Computed values

formula & system & theory & remark & lower limit of log10 of the uptake rate on H-terminated SiGe over that on Al2O3 (400 °C) & lower limit of log10 of the uptake rate on H-terminated SiGe over that on Al2O3 (500 °C) & lower limit of log10 of the uptake rate on H-terminated SiGe over that on Al2O3 (600 °C) & upper limit of log10 of the uptake rate on H-terminated SiGe over that on Al2O3 (400 °C) & upper limit of log10 of the uptake rate on H-terminated SiGe over that on Al2O3 (500 °C) & upper limit of log10 of the uptake rate on H-terminated SiGe over that on Al2O3 (600 °C) \\
\hline
Si0.5Ge0.5(100)-(2×1), with one H on each dimer atom versus amorphous Al2O3 with 7.2 OH per nm² & initial uptake of SiH2Cl2 with no inhibitor, precursor at 10 Pa & transition-state theory on HSE06-D3(BJ)//r²SCAN+rVV10 (no better than guessing on published processes) & r2SCAN+rVV10 missed its lab check on sticking probabilities; first steps on ideal surfaces, not a film's selectivity; one patch of a glass that a learned potential made; the limits are for a further step that takes 1 s or no time; the slab has a lower form; this approach missed its lab check on selectivity; uptake on Al2O3 may be too high & -13.2 & -11.9 & -10.8 & -10.9 & -9.9 & -9.0 \\